Computed values

A complex of a substitutional Sc impurity at the Hf site and a substitutional F impurity at the O site in HfZrO4 in Pc (polar orthorhombic phase, Hf and Zr in alternate (001) planes, charge +1, spin 1/2, on the O site with 2 Hf and 1 Zr at a mean 2.11 Å, about C1 symmetry) was studied in r2SCAN on HSE06 geometries (remark: a lower, rearranged state exists), where its net spin on all the F atoms equals 0.00 electrons, its net spin on all the Hf atoms equals -0.01 electrons, its net spin on all the O atoms equals 1.05 electrons, its net spin on all the Sc atoms equals -0.01 electrons and its net spin on all the Zr atoms equals -0.03 electrons.